Computed values

## Mg5ZrZn6 (space group Cmmm)
DFT-r2SCAN results
Zr 4d projected DOS at the Fermi level (states/eV per Zr atom): 1.24
Zn 3d projected DOS at the Fermi level (states/eV per Zn atom): 0.007

## KTlSiS3 (space group C2/m, #12)
r2SCAN+rVV10 shifted to the HSE06 gap results
refractive index in the long-wavelength limit: 2.23
high-frequency relative permittivity: 4.98
refractive index at 589 nm: 2.35
long-wavelength birefringence: 0.150
double refraction for 589 nm light: 0.188
ν_d: 13

## LaRuGa3 (space group Pm-3m, #221), 99Ru Mössbauer effect
DFT-r2SCAN results
δ(Ru) relative to metallic Ru: -0.46 mm/s
Ru Mössbauer quadrupole coupling constant e²qQ: 0.18 mm/s
principal component of the electric field gradient at the ruthenium site: 2.38 ×10²¹ V/m²
electric field gradient asymmetry η at the ruthenium nucleus: 0.00

## SrNiRuAs2 (space group I-4m2)
DFT-r2SCAN results
As 4p orbital occupancy per atom: 3.9
occupied As 4p band center relative to the Fermi level: -4.21 eV

## Co2Ni5Ir (space group Immm, #71)
DFT-r2SCAN results
NN Co–Ni separation: 2.34 Å
closest Ir–Ir contact distance: 2.49 Å

## Rb4RhSCl12 (space group P4/mmm)
DFT-HSE06 results
calculated band gap: 0.71 eV

## Y4AlSe2S (space group P2/m, #10)
DFT-r2SCAN results
resistivity × MFP, worst axis: 29.0 ×10⁻¹⁶ Ω m²

## NaPdNp2S4 (space group Cmcm)
DFT-r2SCAN results
average Na Bader charge: 0.89 e
average Pd Bader charge: -0.06 e
average Np Bader charge: 1.88 e
average S Bader charge: -1.15 e

## rock-salt YbO
DFT-r2SCAN results
Yb 5d projected DOS at the Fermi level (states/eV per Yb atom): 0.020
Yb 4f projected DOS at the Fermi level (states/eV per Yb atom): 0.96
O 2p projected DOS at the Fermi level (states/eV per O atom): 0.034

## Ag4GaTe5 (space group I4/m, #87)
r2SCAN+rVV10 results
Ag 4d orbital occupancy per atom: 9.8
occupied Ag 4d band center relative to the Fermi level: -4.57 eV
Ga 4s orbital occupancy per atom: 1.3
occupied Ga 4s band center relative to the Fermi level: -6.43 eV
Ga 4p orbital occupancy per atom: 1.9
Te 5s orbital occupancy per atom: 1.8

## La3Ag2Sn4 (space group C2/m, #12)
DFT-r2SCAN results
interband imaginary permittivity ε″ at 0.5 eV: 39
interband imaginary permittivity ε″ at 0.75 eV: 29
interband imaginary permittivity ε″ at 1 eV: 22
interband imaginary permittivity ε″ at 1.25 eV: 22
interband imaginary permittivity ε″ at 1.5 eV: 20
interband imaginary permittivity ε″ at 2 eV: 20

## BaRhZnIn (space group R3m, #160)
DFT-r2SCAN results
resistivity × MFP, worst axis: 27.0 ×10⁻¹⁶ Ω m²